First-principles data

| compound | symmetry | case | theory | remark | result |
|---|---|---|---|---|---|
| wurtzite gallium nitride | P6₃mc | (Be_Ga + Fe_Ga) complex, charge 0, spin 3, about C1 symmetry, nucleus: Ga with 4 N at 1.93 to 1.95 Å, 4.5 Å from the atom with the most spin | DD-PBE0 on HSE06 geometries | a state with opposed spins is lower; not HSE06's ground state; the isotropic part lacks core polarization | ⁶⁹Ga isotropic hyperfine coupling -15.5 MHz; Ga-69 dipolar hyperfine constant A_dip (A∥ = A_iso + 2A_dip) 0.20 MHz |
| gaseous ReO(OMe) | - | name: methoxooxorhenium | binary-encounter-Bethe (BEB) theory on G0W0 levels//ωB97X-D3(BJ) | not checked against measurements | rate coefficient for ionization by electron impact (Maxwell–Boltzmann distribution, k_BT_e = 2 eV) 5.9e-16 m³/s; rate coefficient for ionization by electron impact (Maxwell–Boltzmann distribution, k_BT_e = 3 eV) 3.6e-15 m³/s; rate coefficient for ionization by electron impact (Maxwell–Boltzmann distribution, k_BT_e = 5 eV) 1.9e-14 m³/s; rate coefficient for ionization by electron impact (Maxwell–Boltzmann distribution, k_BT_e = 10 eV) 8.9e-14 m³/s |